Simulation summary

When a neutral N vacancy (next to 6 Sc) in Sc3AlN4 in Pm-3m (32-atom cell) is calculated with PBEsol, the mean outward shift of the defect site's first shell of neighbours is 0.057 Å and the largest shift of a host atom is 0.057 Å.
We ran PBE on a neutral single vacancy in elemental iron in I4/mmm (32-atom host supercell) and found that its mean outward shift of the defect site's first shell of neighbours is -0.018 Å and its largest shift of a host atom is 0.038 Å.
When a neutral Ni vacancy in KNi2In9 in P6/mmm (24-atom cell) is calculated with PBEsol, the mean outward shift of the defect site's first shell of neighbours is -0.167 Å and the largest shift of a host atom is 0.167 Å.
When a neutral vacancy on the Al sublattice (site 1 of 3) in Al3GaN4 in P3m1 (32-atom host supercell) is calculated with LDA, the mean outward shift of the defect site's first shell of neighbours is 0.207 Å and the largest shift of a host atom is 0.224 Å.
We ran LDA on a neutral vacancy on the O sublattice (site 3 of 4) in sodium indium double tungstate in P2 (24-atom host supercell) and found that its mean outward shift of the defect site's first shell of neighbours is -0.165 Å and its largest shift of a host atom is 0.720 Å.
When a neutral vacancy on the P sublattice (site 6 of 6) in AlIn5P6 in Pm (24-atom host supercell) is calculated with PBE, the mean outward shift of the defect site's first shell of neighbours is -0.113 Å and the largest shift of a host atom is 0.513 Å.
When a neutral Pb vacancy in PbSnSe2Te in R3m (35-atom cell) is calculated with rVV10, the mean outward shift of the defect site's first shell of neighbours is 0.715 Å and the largest shift of a host atom is 0.793 Å.
We ran PBEsol on a neutral Ge vacancy (site 1 of 2) in SnGe3Si2N8 in C2 (28-atom cell) and found that its mean outward shift of the defect site's first shell of neighbours is 0.125 Å and its largest shift of a host atom is 0.467 Å.
When a neutral vacancy on the In sublattice in Al3In2As5 in Cm (30-atom host supercell) is calculated with PBEsol, the mean outward shift of the defect site's first shell of neighbours is -0.378 Å and the largest shift of a host atom is 0.487 Å.
When a neutral vacancy on the Hf sublattice in HfSiC2 in R3m (28-atom host supercell) is calculated with r2SCAN, the mean outward shift of the defect site's first shell of neighbours is 0.013 Å and the largest shift of a host atom is 0.214 Å.
When a neutral vacancy on the Ga sublattice (site 3 of 5) in Ga5InP2As4 in P3m1 (36-atom host supercell) is calculated with PBEsol, the mean outward shift of the defect site's first shell of neighbours is -0.573 Å and the largest shift of a host atom is 2.102 Å.
When a neutral vacancy on the Hf sublattice (3-fold site) in WHfN2 in P3 (36-atom host supercell) is calculated with PBE, the mean outward shift of the defect site's first shell of neighbours is 0.054 Å and the largest shift of a host atom is 0.068 Å.
When a neutral S-on-Te antisite in V2S3Te in P3m1 (24-atom cell) is calculated with PBE+D3(BJ), the mean outward shift of the defect site's first shell of neighbours is -0.051 Å and the largest shift of a host atom is 0.074 Å.
When a neutral vacancy on the Sc sublattice in Sc2CdO4 in Fd-3m (28-atom host supercell) is calculated with r2SCAN, the mean outward shift of the defect site's first shell of neighbours is 0.247 Å and the largest shift of a host atom is 0.283 Å.
When a neutral Se-on-Mo antisite (site 4 of 4) in Mo4SSe7 in P3m1 (36-atom host supercell) is calculated with r2SCAN+D3(BJ), the mean outward shift of the defect site's first shell of neighbours is 0.140 Å and the largest shift of a host atom is 0.208 Å.
When a neutral vacancy on the Co sublattice (site 1 of 2) in NiCo3Si8 in Cmmm (24-atom host supercell) is calculated with PBE, the mean outward shift of the defect site's first shell of neighbours is -0.036 Å and the largest shift of a host atom is 0.080 Å.